Q: What does PBEsol give for Sn substituting for Ga (next to 8 Ga and 4 Hf) in Mg2HfGa5 [C2/m] (1 in 20)?
A: The density of states N(E) averaged over approximately E$_{F}$ ± 0.4 eV is 0.389 states/eV per atom.

Task: estimate the r2SCAN+SOC result for a neutral Ga vacancy (4-fold site) in Ba2Au4Ga3Sn [P-4m2] (30-atom cell).
Answer: density of states N(E) averaged over approximately E$_{F}$ ± 0.4 eV 0.452 states/eV per atom

Task: estimate the HSE06 result for a neutral Sc-on-Sn antisite (Sc$_{Sn}$) in Sc$_{3}$SnN$_{2}$ [P6$_{3}$/mmc, hexagonal] (36-site supercell).
Answer: density of states N(E) averaged over approximately E$_{F}$ ± 0.4 eV 0.290 states/eV per atom

Q: What does r2SCAN give for a neutral vacancy on the Zn sublattice (V$_{Zn}$) (site 2 of 2) in Hf$_{4}$CuZn$_{3}$ [P4/mmm, tetragonal] (32-site supercell)?
A: The density of states N(E) averaged over approximately E$_{F}$ ± 0.4 eV is 0.760 states/eV per atom.